Computed values

Compound & Space group & Case & Theory & Remark & Theoretical bandgap energy [eV] & lab value \\
\hline
cesium potassium fluoride (Cs$_4$KF$_5$) & I4 & - & DFT-PBEsol & - & 5.42 & - \\
cadmium platinum tin oxide (CdPtSn$_2$O$_6$) & Cmmm & uniaxial strain ε = +0.75% along [001] & BLYP & - & 0.00 & - \\
CaHfGeO$_5$ & C2/c & +1% isotropic strain within the (001) plane & mBJ & - & 5.82 & - \\
InBiSb2O6 & Pc & - & DFT-r2SCAN & - & 2.86 & - \\
rock salt indium nitride & - & uniaxial strain ε = +1% along [111] & DFT (LDA) & doubtful: the gap is so narrow that the bands may be crossed or inverted & 0.09 & unstrained InN (P63mc): band gap = 0.7 eV (300 K, direct) \\
Ta2MoN3 & P-62c & - & OFR2 & - & 0.00 & - \\
ZnAs$_2$Te & R3m & - & HSE06+D3(BJ) & - & 0.76 & - \\
Nb$_3$TiC$_2$Sn$_2$ & P3m1 & - & TM & - & 0.00 & - \\
SrCa$_3$Cl$_4$Br$_4$ & Cm & - & DFT-r2SCAN & - & 5.61 & - \\
HfSnPtSe6 & R3 & -1.2% biaxial strain in the (0001) plane & HSE06+D3(BJ) & - & 1.28 & - \\
SiSn & Pmma & - & DFT-HSE06 & - & 0.20 & - \\
Nb-Au compound NbAu & P4/nmm & - & DFT-HSE06 & - & 0.00 & - \\
SnSi$_4$C & Imm2 & pressure: 8 GPa & OFR2 & - & 0.00 & - \\
kesterite Cu$_2$ZnGeTe$_4$ & - & - & HISS & - & 1.03 & - \\
Li2SrSiO4 & I-42m & - & HISS & - & 8.04 & - \\
CaBiAsO$_6$ & P312 & - & DFT-HSE06 & - & 3.26 & - \\
zirconium vanadium carbide (ZrV$_3$C$_4$) & Pm$\bar{3}$m & at the lattice parameters of TaV$_3$C$_4$ & DFT-HSE06 & - & 0.00 & - \\
Cd$_2$OSe & Pnma & at the lattice parameters of Cd$_2$OS & SOGGA & doubtful: it relaxed to a cell whose proportions differ from the given one's by over 8% & 0.00 & - \\
Pb2GeSe2Te & P3m1 & on the lattice of Pb2SnSe2Te & evGW0@r²SCAN & - & 1.10 & - \\
Li3NbO4 & I4/mmm & +1.5% biaxial strain in the (110) plane & B3PW91 & - & 2.92 & - \\
cesium sodium molybdenum fluoride (Cs$_2$NaMoF$_6$) & Fm$\bar{3}$m & - & revTPSS & - & 2.30 & - \\
potassium strontium rhodium hydride (KSrRhH$_6$) & F$\bar{4}$3m & - & RS-DDH & - & 5.42 & - \\
LaSc3S4 & Pm-3m & +1.5% biaxial strain in the (001) plane & WC & - & 0.00 & - \\
lithium niobite & P6$_3$/mmc & under uniaxial strain of -3% in the [11$\bar{2}$0] direction, other dimensions fixed & DFT-PBEsol & - & 1.55 & - \\
anatase (titanium dioxide) & - & -2% isotropic strain within the (100) plane & DFT-PBEsol & - & 2.04 & unstrained TiO2 (anatase, I41/amd): band gap = 3.2 eV (bulk) \\
zinc gadolinium platinum germanide (ZnGdPtGe$_2$) & I$\bar{4}$m2 & - & DFT-HSE06 & - & 0.00 & - \\
Sr5MgS6 & C2/m & +1.2% uniaxial strain along [010] & DFT-PBEsol & - & 2.35 & - \\
sodium gold carbide (NaAuC$_2$) & P4/mmm & - & DFT-HSE06 & - & 2.08 & - \\
hafnium zirconium titanium nitride (Hf$_3$ZrTi$_2$N$_6$) & P$\bar{6}$m2 & - & DFT (LDA) & - & 0.00 & - \\
beryllium mercury telluride (BeHg$_2$Te$_3$) & P3m1 & - & DFT-HSE06 & - & 0.69 & - \\
Y4O4IBr3 & Cm & - & r²SCAN+D3(BJ) & - & 2.92 & - \\
Y$_3$Ag$_2$AuCu$_3$In$_3$ & Imm2 & - & DFT-r2SCAN & - & 0.00 & - \\